Simulation summary

Q: What does r²SCAN give for La2MgAu3Ge4 (P-4m2)?
A: The E_form is -0.66 eV per atom.

Q: What does r²SCAN+rVV10 give for La4Bi2N2S (C2/m)?
A: The bulk elastic modulus is 43 GPa.